Crystal & Symmetry & Theory & Result \\
\hline
Ta4V2Si5 & Ibam & r²SCAN & DOS at E$_F$ with SOC 0.53 per eV per atom; cohesive energy with SOC 6.30 eV atom⁻¹ \\
Ru$_2$Rh$_3$Pt$_3$ & Immm & r²SCAN & DOS at E$_F$ with SOC 0.98 per eV per atom; cohesive energy with SOC 5.46 eV atom⁻¹ \\
TlCu2F4 & C2/c & r²SCAN & DOS at E$_F$ with SOC 0.45 per eV per atom \\
Pd$_2$AuSe$_3$ & P$\bar{3}$m1 & r²SCAN & DOS at E$_F$ with SOC 0.28 per eV per atom \\
Rb$_3$Cu$_2$HgCl$_9$ & P$\bar{3}$m1 & r2SCAN+U+rVV10 & DOS at E$_F$ with SOC 0.14 per eV per atom \\
LaRhPt & Imma & r²SCAN & DOS at E$_F$ with SOC 0.61 per eV per atom; cohesive energy with SOC 5.72 eV atom⁻¹ \\
Ba$_2$Au$_3$Zn$_4$Ga & P$\bar{4}$m2 & r²SCAN & DOS at E$_F$ with SOC 0.45 per eV per atom \\
Sn$_6$PSe$_3$S$_2$ & C2/m & r2SCAN+rVV10 & DOS at E$_F$ with SOC 0.28 per eV per atom \\
Sn3Bi2As6 & R3m & r2SCAN+rVV10 & DOS at E$_F$ with SOC 0.23 per eV per atom \\
Fe$_2$RhPt$_6$ & C2/m & r²SCAN & DOS at E$_F$ with SOC 0.83 per eV per atom; cohesive energy with SOC 5.25 eV atom⁻¹ \\
ordered HfSb$_{0.5}$As$_{0.5}$ & P6$_3$/mmc & r²SCAN & DOS at E$_F$ with SOC 0.22 per eV per atom \\
Cs$_2$CuU$_3$O$_{12}$ & R$\bar{3}$m & r²SCAN & DOS at E$_F$ with SOC 0.32 per eV per atom \\
NbAu$_3$Zn$_2$ & P4/mmm & r²SCAN & DOS at E$_F$ with SOC 0.38 per eV per atom \\
Sc6MnSb2 & P-62m & r²SCAN & DOS at E$_F$ with SOC 0.46 per eV per atom \\
Sc$_3$Au$_2$Sn & Cmmm & r²SCAN & DOS at E$_F$ with SOC 0.62 per eV per atom \\
Ni$_7$Sn$_8$ & P2/m & r²SCAN & DOS at E$_F$ with SOC 0.35 per eV per atom \\
TiRhIrGa & F$\bar{4}$3m & r²SCAN & DOS at E$_F$ with SOC 0.46 per eV per atom \\
Ta$_4$CSe$_5$ & C2/m & r²SCAN & DOS at E$_F$ with SOC 0.21 per eV per atom \\
MgAu$_2$Zn$_2$Ga$_2$ & C2/m & r²SCAN & DOS at E$_F$ with SOC 0.21 per eV per atom \\
YAg2Sn2 & I4/mmm & r²SCAN & DOS at E$_F$ with SOC 0.23 per eV per atom \\
SrPdAuSn2 & P4/nmm & r²SCAN & DOS at E$_F$ with SOC 0.45 per eV per atom \\
CrMn6SnN2 & P4/mmm & r²SCAN & DOS at E$_F$ with SOC 0.44 per eV per atom \\
La$_3$Rh$_7$Au$_2$ & R$\bar{3}$m & r²SCAN & DOS at E$_F$ with SOC 0.63 per eV per atom \\
Hf$_2$ZrP & Cmcm & r²SCAN & DOS at E$_F$ with SOC 0.61 per eV per atom; cohesive energy with SOC 6.14 eV atom⁻¹ \\
ZnPt$_{12}$O$_{16}$ & Fm$\bar{3}$ & r²SCAN & DOS at E$_F$ with SOC 0.43 per eV per atom; cohesive energy with SOC 4.40 eV atom⁻¹ \\
Sc$_4$OsCd$_3$ & P4/mmm & r²SCAN & DOS at E$_F$ with SOC 0.67 per eV per atom \\
Sr$_2$Ca$_6$IrPt & Fm$\bar{3}$m & r²SCAN & DOS at E$_F$ with SOC 0.69 per eV per atom \\
Ti$_2$V$_2$W$_3$ & R$\bar{3}$m & r²SCAN & DOS at E$_F$ with SOC 0.91 per eV per atom; cohesive energy with SOC 5.94 eV atom⁻¹ \\
YPtAl$_2$ & Pnma & r²SCAN & DOS at E$_F$ with SOC 0.27 per eV per atom; cohesive energy with SOC 5.15 eV atom⁻¹ \\
Cu$_3$Au$_4$Al & I4/mmm & r²SCAN & DOS at E$_F$ with SOC 0.29 per eV per atom \\
SrBiPtO$_6$ & P312 & r²SCAN & DOS at E$_F$ with SOC 0.57 per eV per atom \\
Ni6SnSb & Pmm2 & r²SCAN & DOS at E$_F$ with SOC 0.63 per eV per atom \\